## orthorhombic Pt2Cu7 [Immm]
EAM (force field) results
shear modulus (Hill average): 40.83 GPa
Young's modulus (Hill average): 111.1 GPa
Poisson's ratio (Hill average): 0.361
longitudinal speed of sound in a polycrystal: 3.875 km/s
transverse speed of sound in a polycrystal: 1.808 km/s
elastic Debye temperature: 262.3 K

## orthorhombic ScAgSe2 [P2_12_12_1]
r2SCAN results
energy of formation: -1.3 eV/atom

## orthorhombic Cs3H2F [Cmcm]
PBEsol results
median energy of the optical transitions: 8.192 eV

## tetragonal Au3In4Sn [P4mm]
PBEsol results
volume: 22 Å³/atom

## NbMoPtNi [Pmmm]
MS-PBEl results
density of states within about 0.2 eV of the Fermi level: 0.782 states/eV per atom
mean Fermi velocity: 3.750 10⁵ m/s

## monoclinic HfH4 [C2/c], pressure: 2 GPa
rev-vdW-DF2 results
volume: 6 Å³/atom

## C4H16B5NO11 [P1], +0.75% biaxial strain in the (001) plane
HSE12 results
remark: doubtful
hole mass (harmonic mean over directions): 7.678 m_e

## monoclinic NaLiCoS2 [Cm]
mBEEF results
largest spin moment on one atom: 2.400 μB